Calculated properties

According to transition-state theory on optB88-vdW//r²SCAN+rVV10, the reaction [C2H3O2]* + Mo(PhEt)2 → [C2H3O2]Mo(PhEt)* + PhEt (Mo(PhEt)2 = bis(ethylbenzene)molybdenum) at a full inhibitor layer of acetic acid (bound by AcOH → C2H3O2* + ½ H2; 5.6 per nm²), less one molecule per cell, on pristine TiN(100) (at a gas pressure of 10 Pa, in a 1.78 nm² simulation cell) (remark: not checked against measurements; from a constrained structure, not a true saddle; with estimated vibrations) has a log10 of the rate constant of the reaction from the adsorbed state in s⁻¹ (250 °C) of -18.3.